First-principles data

Calculations on monoclinic Y4Ni3RuGa (Cm) with DFT-HSE06 (remark: doubtful: it includes the strain energy of another functional's geometry) yield a ΔE_mix vs. C2/m Y4Ni4Ga and C2/m Y4Ru4Ga of -17.91 meV atom⁻¹.